Computed values

According to ωB97X-D3(BJ), the reactant-side complex (gas-phase ligand exchange, Ta(CH3)3Cl2 + GeH4 → TaH(CH3)3Cl + GeH3Cl) (singlet) has a Ge–Cl distance (bond formed in the reaction) of 3.63 Å and a MBO of the Ge–Cl bond that forms in the reaction of 0.00.